Ni2Cu3Al3 (#12), +3% equibiaxial strain in (010) by PET-OMAD-S (machine-learned potential) -> V/N 12.7 Å³/atom